Simulation summary

CHCCHCCHCO(ads) → CHCCHCCH(ads) + CO(ads) on Ru(0001) by r²SCAN+rVV10//rev-vdW-DF2 (remark: not checked against measurements) -> reaction energy E<sub>rxn</sub>, non-interacting separate adsorbates -0.23 eV
an O vacancy in amorphous In-Zn oxide (In:Zn = 5:1), 174-atom sample no. 4 by DD-PBE0 + transition-state theory with r²SCAN prefactors (remark: a learned potential made the glass; not checked against measurements; corrected for the glass's own relaxation) -> log10 diffusion coefficient (cm²/s) of the defect with charge +2 at T = 100 °C -18.1, log10 diffusion coefficient (cm²/s) of the defect with charge +2 at T = 200 °C -14.8, log10 diffusion coefficient (cm²/s) of the defect with charge +2 at T = 300 °C -12.6, log10 diffusion coefficient (cm²/s) of the defect with charge +2 at T = 400 °C -11.1
gas-phase reaction SnI4 + H2O → SnI3(OH) + HI by r²SCAN-D4//PBE0-D3(BJ) (remark: not checked against measurements) -> ΔH<sub>rxn</sub> at 298 K 78.5 kJ mol⁻¹
CHCHCH* → C<sub>2</sub>H<sub>2</sub>* + CH* on Al/Ni-terminated NiAl(110) by RPBE//rev-vdW-DF2 -> reaction barrier measured from the adsorbed reactant 0.91 eV
gaseous SiH3(OH), name: silanol by ωB97X-D3(BJ) -> zero-point vibrational energy 1.055 eV, ω<sub>min</sub> (harmonic) 200 cm-1, ω<sub>max</sub> (harmonic) 3934 cm-1
otherwise Cl-covered Si(001)-2×1, reaction PH3(g) → PH2* + H* (dissociative adsorption) at the two atoms of one dimer (bare Si and bare Si), 2.36 nm² cell by HSE06-D3(BJ)//r²SCAN+rVV10 with a ωB97M-V cluster correction (remark: not checked against measurements) -> adsorption energy prior to reaction, negative for binding -1.50 eV, ΔE<sub>rxn</sub> from the separated reactants to the product -2.60 eV
pair of neutral Ru and Au atoms in vacuum, lowest electronic state found, head-on collision, by centre-of-mass energy by scalar-relativistic Hartree-Fock (remark: not checked against measurements) -> minimum approach distance at an energy of 1000 eV 0.739 Å, minimum approach distance at an energy of 3000 eV 0.542 Å
CH<sub>3</sub>C(C)(CH<sub>3</sub>)NH<sub>2</sub>(ads) → CH<sub>3</sub>C(C)CH<sub>3</sub>(ads) + NH<sub>2</sub>(ads) on Ir(111) by rev-vdW-DF2 -> transition-state C–N bond length for the bond being broken 2.55 Å, modulus of the imaginary harmonic frequency of the transition structure on a rigid slab 187 cm-1, Bader charge on the adsorbate in the transition state (net) -0.31 e, ΔE<sub>ZPE</sub>‡ for the forward reaction -0.17 eV
Mo<sub>3</sub>Si (space group Pm-3n), molybdenum-on-silicon antisite defect by PBEsol + defect scattering theory (remark: not checked against measurements) -> residual resistivity increase per at.% of defects, dilute limit 24.8 μΩ cm per at.%
Rh (space group Fm-3m), (553) surface, unreconstructed, vicinal to (111) by r²SCAN+rVV10 on rescaled PBEsol geometries (remark: not checked against measurements; run without spin, though a magnetic state lies lower) -> surface energy σ 2.85 J m-2
(101)-oriented alpha-cristobalite SiO<sub>2</sub> with a silanol number of 4.9 OH/nm2 (all single silanols), reaction O-H* + TiF4 → O-TiF3* + HF (first ligand exchange), 1.63 nm² cell by transition-state theory on HSE06-D3(BJ)//r²SCAN+rVV10 with a ωB97M-V cluster correction (remark: r2SCAN+rVV10 missed its lab check on barriers; the products lie above the transition state) -> base-10 log of the elementary-step rate constant, in s⁻¹, from the adsorbed initial state at 400 °C 5.6
Mo (space group Im-3m), (901)-oriented surface, unreconstructed, vicinal to (100) by LDA on rescaled PBEsol geometries (remark: not checked against measurements) -> surface energy σ 3.69 J m-2; vs observed: Mo (bcc, Im-3m): mean surface energy 2.2 J/m²
TaRhP (space group Pnma), r2SCAN structure, axes b < a < c by GGA-PBEsol -> mean Fermi velocity v<sub>F</sub> 3.06 ×10⁵ m/s
O-site F dopant in amorphous InGaZnO (In/Ga/Zn = 1/1/2), at an O site originally bonded to Ga at 1.92 Å, Zn at 1.94 Å, Zn at 2.03 Å, In at 2.20 Å by DD-PBE0 (remark: a learned potential made the glass; not checked against measurements; one site in one model; the ion has left its site, so it's more like an interstitial near a neutral vacancy; includes a lasting rearrangement of the glass) -> (+1/-1) CTL below the CBM -0.32 eV
melt-quenched MoO<sub>3</sub> interlayer about 4 Å thick between bcc Mo(110) electrodes, the lowest in energy of 3 small samples, listed from the bottom up, close-packed rows parallel by r²SCAN (remark: a learned potential made the glass; the film has reacted with the leads) -> average Bader charge of O atoms in the interlayer -1.15 e, average Bader charge of Mo atoms in the interlayer 1.27 e
β-Si<sub>3</sub>N<sub>4</sub>(0001) with 6.0 OH/nm² and 6.0 NH/nm², reaction O-H* + MoCl5 → O-MoCl4* + HCl, 1.50 nm² cell, gas at 10 Pa by transition-state theory on optB88-vdW//r²SCAN+rVV10 (remark: r2SCAN+rVV10 missed its lab check on sticking probabilities; a higher saddle may lie on the way; includes a surface proton's move; the slab has a lower form) -> base-10 logarithm of the per-site net rate in s⁻¹ at 150 °C, assuming no competing reactions -4.4, base-10 logarithm of the per-site net rate in s⁻¹ at 250 °C, assuming no competing reactions -1.1, base-10 logarithm of the per-site net rate in s⁻¹ at 350 °C, assuming no competing reactions -0.1, base-10 logarithm of the per-site net rate in s⁻¹ at 450 °C, assuming no competing reactions -0.2
an adlayer of atomic Mo on Si-terminated hexagonal MoSi2(10-11), 1.07 nm² cell by rev-vdW-DF2 (remark: the surface itself rearranges; at best metastable in rev-vdW-DF2; may be far too high, as forms that rebuild the surface were set aside) -> Φ(θ = 19.7 nm⁻²) 4.47 eV, average Bader charge per adsorbate at a coverage of 19.7 nm⁻² 0.08 e
amorphous oxide with a metal composition of In:Ga:Zn = 3:1:1, H atom (neighbours Zn at 1.93 Å (which has 3 O), In at 1.94 Å (4 O); nearest O at 2.74 and 2.81 Å) at an O vacancy holding one H (charge +1; as H on metal; the missing O was bonded to 2 In and 2 Zn; nearest metals Zn at 2.0 Å, In at 2.1 Å, In at 2.4 Å, Zn at 2.6 Å and Zn at 3.1 Å) by HSE06 on r²SCAN geometries (remark: such values missed their lab check, which had only other elements; a learned potential made the glass; the sign means little, as η is near 1) -> ²H quadrupolar coupling constant (C_Q) 0.030 MHz, EFG tensor asymmetry 0.93
amorphous InGaZnO4 (cooled at 270 K/ps), In atom (bonded to 5 O; 3.98 Å from the defect) at an O vacancy (charge 0; the missing O was bonded to 1 In, 1 Ga and 2 Zn; nearest metals In at 1.6 Å, Zn at 1.8 Å, Ga at 2.3 Å, Zn at 2.8 Å and Ga at 3.4 Å) by HSE06 on r²SCAN geometries (remark: such values missed their lab check, which had only other elements; a learned potential made the glass) -> ¹¹⁵In C_Q 246 MHz
monoclinic HfO<sub>2</sub>, hydrogen interstitial complexed with zirconium substituting for hafnium, net spin 1 μB at charge 0 and 0 μB at charge -1, in a metastable form at charge -1 by HISS (remark: one charge is never the lowest (negative U); a lower electronic state was found; such values missed their lab check) -> reorganization energy in charge state 0, from the optimized geometry of charge state -1 0.94 eV, HR factor, q = 0, starting at the q = -1 geometry 26, effective phonon frequency ħΩ for charge state 0 in the 0/-1 configuration coordinate diagram 29 meV, reorganization energy in charge state -1, from the optimized geometry of charge state 0 0.78 eV, HR factor, q = -1, starting at the q = 0 geometry 20, effective phonon frequency ħΩ for charge state -1 in the 0/-1 configuration coordinate diagram 30 meV
hydroxylated monoclinic ZrO<sub>2</sub>(-111) with 4.5×10¹⁴ cm⁻² bridging OH groups, reaction O-H* + AlMe2Cl → O-AlMeCl* + CH4 (first ligand exchange), 1.33 nm² cell by HSE06-D3(BJ)//r²SCAN+rVV10 (remark: not checked against measurements) -> adsorption energy prior to reaction, negative for binding -2.85 eV, net reaction energy including product desorption, from separated reactants to separated products -3.74 eV, reaction energy from separated reactants to adsorbed products, before desorption -3.87 eV, E<sub>des</sub> of the gaseous product 0.13 eV
otherwise H-covered GaN(0001), reaction NH3(g) + CH3* → NH2* + CH4(g) (exchange with a surface group; the molecule's H atom bonds to the surface group's C atom, and the rest of the molecule stays on the surface) at a surface Ga atom, H on three top atoms in four, a neighbouring Ga bears H, 1.05 nm² cell by r²SCAN+rVV10 (remark: not checked against measurements) -> transition-state energy relative to the adsorbed state 1.50 eV, E<sub>TS</sub> relative to separated reactants -0.47 eV, reverse barrier from the adsorbed products 0.22 eV
polar orthorhombic (Pca21) Hf0.5Zr0.5O2, (001) film at +2% biaxial strain, one quasi-random Hf16Zr16O64 cell, single domain, axis 1 the long one and 3 along the polarization as counted from fluorite by GGA-PBEsol (remark: not checked against measurements) -> piezoelectric charge constant d<sub>33</sub>,f of a clamped film, perpendicular to the film plane -6.06 pm/V
the gas-phase dissociative electron attachment e⁻ + AlH(NMe2)2 → AlH(NMe2) + NMe2⁻ by PBE0-D3(BJ)//ωB97X-D3(BJ) (remark: not checked against measurements) -> thermodynamic threshold energy at 0 K 3.28 eV